Calculated properties

Experimentally, unstrained PbSe (Fm-3m) has a band gap of 0.28 eV (direct). Within PBE0, rock-salt PbSe (Fm3̄m) (biaxially strained by -1.5% in the (111) plane) is found to have a theoretical energy gap of 1.1 eV.